Within r²SCAN ΔSCF on r²SCAN+rVV10 geometries, a Cl atom (bonded to Hf, and to Ga of the surface; one of 4 alike) of intact adsorbed HfCl4 on bare (10-10) face of GaN (adsorption density 1.01 nm⁻²) (remark: its lab check passed, but had no case like this) is found to have a core-level Cl 2p3/2 binding energy (from the vacuum level of the adsorbate-free surface, calibrated to one measured line) of 204.18 eV. A Cl atom (in C6H18ClSb2Si2; bonded to Sb) of the adsorbed product of the step O-SbCl2* + Sb(SiMe3)3 → O-SbCl(Sb(SiMe3)2)* + SiMe3Cl (earlier: SbCl3 binds at O-H and loses Cl as HCl) on (101) surface of α-cristobalite SiO2 with a single-silanol density of 4.9 nm⁻² (adsorption density 0.61 nm⁻²) was studied in PBEsol ΔSCF on r²SCAN+rVV10 geometries (remark: its lab check passed, but had no case like this; the product may have lower forms; less sure, as electrons probably drifted into a level that the hole pulls down), where its core-level Cl 2p3/2 binding energy (from the vacuum level of the adsorbate-free surface, calibrated to one measured line) equals 204.37 eV. Within r²SCAN ΔSCF on r²SCAN+rVV10 geometries, a Cl atom (bonded to La of the surface; accepting 3 H bonds from O) of reacted Cl2 (split into 2 × Cl (on La)) on hydroxylated h-La2O3(0001) with 10.0 OH nm⁻² (adsorption density 0.83 nm⁻²) (remark: its lab check passed, but had no case like this; one of several forms of this termination; the surface is metastable, as it has a lower form; other products may be lower; a little less sure, as it converged slowly) is found to have a core-level Cl 2p3/2 binding energy (from the vacuum level of the adsorbate-free surface, calibrated to one measured line) of 201.05 eV. Within HSE06 ΔSCF on r²SCAN+rVV10 geometries, a Cl atom (in Cl4W; bonded to W, and to Hf of the surface; Cl-W 2.44 Å, Cl-surface Hf 2.73 Å; one of 2 alike) of the adsorbed product of the step O-H* + WCl5 → O-WCl4* + HCl on hydroxylated monoclinic HfO2(-111), with 2.3 terminal OH and 2.3 bridging OH per nm² (coverage 0.76 per nm²) (remark: its lab check passed, but had no case like this; the product may have lower forms) is found to have a core-level Cl 2p3/2 binding energy (from the vacuum level of the adsorbate-free surface, calibrated to one measured line) of 204.01 eV. A Cl atom (bonded to 2 Al of the surface) of the adsorbed product of the step TiCl4 → TiCl3* + Cl* on bare (10-10) face of AlN (adsorption density 1.08 nm⁻²) was studied in HSE06 ΔSCF on r²SCAN+rVV10 geometries (remark: its lab check passed, but had no case like this; the product may have lower forms), where its core-level Cl 2p3/2 binding energy (from the vacuum level of the adsorbate-free surface, calibrated to one measured line) equals 203.51 eV. A Cl atom (in Cl3Zr; bonded to Zr, and to Ga of the surface; one of 2 alike) of reacted ZrCl4 (split into Cl3Zr (on Ga and O) and Cl (on Ga)) on bare β-Ga2O3(010) (coverage 0.73 per nm²) was studied in PBEsol ΔSCF on r²SCAN+rVV10 geometries (remark: its lab check passed, but had no case like this; the surface is metastable, as it has a lower form; other products may be lower), where its core-level Cl 2p3/2 binding energy (from the vacuum level of the adsorbate-free surface, calibrated to one measured line) equals 204.67 eV. A Cl atom (bonded to Al, and to Cu of the surface; one of 2 alike) of intact adsorbed AlMeCl2 on bare Cu(111) (coverage 1.14 per nm²) was studied in RPBE ΔSCF on r²SCAN+rVV10 geometries (remark: its lab check passed, but had no case like this), where its core-level Cl 2p3/2 binding energy (from the Fermi level, calibrated to one measured line) equals 198.60 eV. A Cl atom (bonded to Al of the surface) of reacted Si2Cl6 (split into Cl5Si2 (on Al) and Cl (on Al)) on bare Al(111) slab (adsorption density 0.91 nm⁻²) was studied in r²SCAN ΔSCF on r²SCAN+rVV10 geometries (remark: its lab check passed, but had no case like this; other products may be lower), where its core-level Cl 2p3/2 binding energy (from the Fermi level, calibrated to one measured line) equals 198.17 eV. A Cl atom (in Cl3Si; bonded to Si; one of 3 alike) of reacted SiCl4 (split into Cl3Si (on O) and Cl (with no bond to the surface)) on amorphous Ta2O5 surface with OH at an areal density of 4.7 nm⁻² (adsorption density 0.79 nm⁻²) was studied in PBEsol ΔSCF on r²SCAN+rVV10 geometries (remark: its lab check passed, but had no case like this; one small patch, and a learned potential made the glass; the surface is metastable, as it has a lower form; other products may be lower), where its core-level Cl 2p3/2 binding energy (from the vacuum level of the adsorbate-free surface, calibrated to one measured line) equals 204.24 eV. A Cl atom (bonded to Nb; Cl-Nb 2.27 Å) of intact adsorbed NbCl5 on Si(100)-(2×1), with one OH and one H on each dimer, and every OH on the same side of the row (coverage 0.85 per nm²) was studied in PBEsol ΔSCF on r²SCAN+rVV10 geometries (remark: its lab check passed, but had no case like this; the surface is metastable, as it has a lower form; less sure, as electrons probably drifted into a level that the hole pulls down), where its core-level Cl 2p3/2 binding energy (from the vacuum level of the adsorbate-free surface, calibrated to one measured line) equals 203.61 eV. A Cl atom (in Cl3Si; bonded to Si, and to Zn of the surface) of reacted SiCl4 (split into Cl3Si (on S and Zn) and Cl (on Zn)) on bare zinc-blende ZnS(110) (coverage 0.82 per nm²) was studied in r²SCAN ΔSCF on r²SCAN+rVV10 geometries (remark: its lab check passed, but had no case like this; other products may be lower), where its core-level Cl 2p3/2 binding energy (from the vacuum level of the adsorbate-free surface, calibrated to one measured line) equals 205.25 eV. Within HSE06 ΔSCF on r²SCAN+rVV10 geometries, a Cl atom (bonded to Al; accepting an H bond from N) of intact adsorbed AlMe2Cl on (0001) surface of β-Si3N4 with 6.0 F/nm² and 6.0 NH/nm² (adsorption density 0.67 nm⁻²) (remark: its lab check passed, but had no case like this) is found to have a core-level Cl 2p3/2 binding energy (from the vacuum level of the adsorbate-free surface, calibrated to one measured line) of 204.00 eV. Within r²SCAN ΔSCF on r²SCAN+rVV10 geometries, a Cl atom (bonded to Cl) of intact adsorbed Cl2 on bare anatase TiO2(101) (coverage 0.86 per nm²) (remark: its lab check passed, but had no case like this; less sure, as electrons probably drifted into a level that the hole pulls down) is found to have a core-level Cl 2p3/2 binding energy (from the vacuum level of the adsorbate-free surface, calibrated to one measured line) of 206.54 eV. A Cl atom (in Cl4MoO; bonded to Mo, and to Ta of the surface; one of 3 alike) of reacted MoOCl4 (split into Cl4Mo (on N and Ta) and O (on Ta)) on uncovered, distorted (100) face of TaN in its cubic phase (adsorption density 0.65 nm⁻²) was studied in RPBE ΔSCF on r²SCAN+rVV10 geometries (remark: its lab check passed, but had no case like this; the thin slab distorts; the surface is metastable, as it has a lower form; the slab is probably too thin, so it may be 0.4 eV off; other products may be lower), where its core-level Cl 2p3/2 binding energy (from the Fermi level, calibrated to one measured line) equals 199.21 eV. A Cl atom (in Cl3Ti; bonded to Ti, and to Ir of the surface; one of 2 alike) of the adsorbed product of the step TiCl4 → TiCl3* + Cl* on bare Ir(111) slab (adsorption density 0.98 nm⁻²) was studied in r²SCAN ΔSCF on r²SCAN+rVV10 geometries (remark: its lab check passed, but had no case like this; the product may have lower forms), where its core-level Cl 2p3/2 binding energy (from the Fermi level, calibrated to one measured line) equals 198.59 eV. Within r²SCAN ΔSCF on r²SCAN+rVV10 geometries, a Cl atom (bonded to Ge of the surface) of the adsorbed product of the step SiCl3* → SiCl2* + Cl* (earlier: Si2Cl6 dissociates at its bond to SiCl3; SiCl3 = trichlorosilyl) on bare Ge(100), with buckled dimers (p(2×2)) (coverage 0.78 per nm²) (remark: its lab check passed, but had no case like this; the product may have lower forms) is found to have a core-level Cl 2p3/2 binding energy (from the vacuum level of the adsorbate-free surface, calibrated to one measured line) of 203.08 eV.